Calculations on the (10-10) surface of NdPO4 [P6222] (ending in 2 O over NdP, from the bulk band edges) with DFT-r2SCAN (remark: 4f levels left out) yield an electron affinity of 1.80 eV.
When ZnS (cubic, F-43m) is measured, the electron affinity is 3.9 eV (298 K). Calculations on 10H-ZnS(10-10) (outermost layer Zn₃S₃, subsurface Zn₄S₄, from the bulk band edges) with DFT-r2SCAN yield an electron affinity of 3.79 eV.
With DFT-HSE06, we obtain for monoclinic ZnGeN₂(210) [P2₁/c] (outermost layer N, subsurface GeN (out of ZnGeN₂), Zn (out of ZnGe), Ge (out of ZnGe), ZnN (out of ZnGeN₂) and N, from the bulk band edges) an electron affinity of 4.49 eV.
Calculations on orthorhombic Al₂BaO₄(010) [P2₁2₁2₁] (outermost layer Ba₂O₂, subsurface 2 Al, from the bulk band edges) with DFT-r2SCAN yield an electron affinity of 0.52 eV.
Calculations on orthorhombic PbSr₂O₄(010) [Pbam] (outermost layer Sr, subsurface O, from the bulk band edges) with DFT-r2SCAN yield an electron affinity of 2.70 eV.
Calculations on the (100) surface of Pb4ZrTi3O12 [I4mm] (ending in Pb4O4 over ZrTi3O8, from the bulk band edges) with DFT-r2SCAN yield an electron affinity of 2.45 eV.
With r2SCAN+rVV10, we obtain for rhombohedral CeRbTe₂(10-14) [R-3m] (outermost layer Te, subsurface RbCe, from the bulk band edges) an electron affinity of 2.95 eV.
With DFT-HSE06, we obtain for tetragonal Zn₂CaSrF₈(101) [I-4] (outermost layer SrF, subsurface F, from the bulk band edges) an electron affinity of 0.65 eV.
Calculations on the (103) surface of Cu2GaAlTe4 [I-42m] (ending in half a plane of Cu over Te and Ga, from the bulk band edges) with r2SCAN+rVV10 yield an electron affinity of 4.16 eV.
Calculations on tetragonal TiRb₃F₇(100) [P4/mbm] (outermost layer Rb, subsurface F, from the bulk band edges) with DFT-HSE06 yield an electron affinity of 2.18 eV.
Calculations on the (10-14) surface of KSmS2 [R-3m] (ending in S over KSm, from the bulk band edges) with r2SCAN+rVV10 (remark: 4f levels left out) yield an electron affinity of 2.59 eV.
Calculations on monoclinic MnNiP₂O₇(20-1) [C2] (outermost layer O, subsurface O, a half layer of NiMnP₂O₂ and O, from the bulk band edges) with r2SCAN+U yield an electron affinity of 3.97 eV.